formula, symmetry, functional, transverse speed of sound in a polycrystal [km/s], elastic Debye temperature [K]
tetragonal Co3MnRh2Ti6, I4mm, MACE-MPA-0 (machine-learned potential), 2.593, 363.4
triclinic ordered Ga2Te2.5Se0.5, P1, PET-OMat-S (machine-learned potential), 1.747, 180.6
hexagonal Ti6SeO5, P-62m, HSE06, 4.985, 746.3
tetragonal ordered AlP0.6Sb0.4, I-4m2, PBEsol, 3.344, 386.2
trigonal AlLiRbCsH6, P3m1, PET-MAD-S 1.6 (machine-learned potential), 2.080, 274.6
Ta3NbPt, Cm, PET-OMat-S (machine-learned potential), 1.954, 251.9
tetragonal ordered Mg0.25Zn0.75ZrBi, I4mm, PET-OMAD-S (machine-learned potential), 1.861, 218.8
rhombohedral ordered Ba0.5Sr0.5ZrO3, R3, MACE-MPA-0 (machine-learned potential), 2.941, 386.9
orthorhombic Mg3K2SiP4, C222, PBEsol, 2.583, 298.1
monoclinic Ta2YLaO8, P2, PBEsol, 2.950, 419.2
orthorhombic Ca3SSe2, Immm, PBEsol, 3.232, 367.9
Mo2IrNi, Pmmm, PBEsol, 3.281, 455.2
monoclinic NaK2N9, C2/m, PET-OMat-S (machine-learned potential), 1.930, 241.9
triclinic SnCsTeS2, P1, PET-OMat-S (machine-learned potential), 1.176, 115.5
Al5P2Sb3, R3m, PBEsol, 3.024, 340.7
CaMg, Cmmm, PBEsol, 3.016, 319.8
monoclinic Ca4H6BrCl, C2/m, BEEF-vdW, 3.048, 406.7
tetragonal SnPb2SrO, P4/mmm, PBEsol, 1.917, 217.3
KRb3BrCl3F4, Amm2, PBEsol, 1.629, 187.8
Al2Ga2TiO8, C2/m, PBEsol, 4.330, 650.9
monoclinic CoTi2Na3O6, C2/m, SevenNet-0 (machine-learned potential), 3.323, 499.8
tetragonal ordered In0.4Al0.6P, I-4m2, PBEsol, 3.368, 397.3
monoclinic InTlNa2I4, P2/m, PBEsol, 1.219, 122.2
ScAsO4, Pbcn, PBEsol, 3.505, 532.7
monoclinic Al4N3P, Cm, PBEsol, 5.083, 724.6
MgHg3RhNi, C2/m, PET-OMat-S (machine-learned potential), 1.893, 229.2
CsRb2KH4, P4/mmm, PBEsol, 1.798, 198.2
monoclinic AgMgSeSO6, Cm, PBEsol, 2.265, 312.4
monoclinic ordered MgGe2Te0.5SSe1.5, Cm, PBEsol, 2.539, 303.6
rhombohedral SnBaKRbI6, R3, PBEsol, 0.966, 89.26
triclinic AlInBeTe3Se, P1, PBEsol, 2.024, 219.6
Cs4SiGeS6, Cm, PET-MAD-S 1.6 (machine-learned potential), 1.545, 158.1